Computed values

At the r2SCAN level, Pt_{Pd} in niobium palladium silicide NbPdSi in Pnma (1/8 substitution) shows a substitution energy E_sub of -0.47 eV.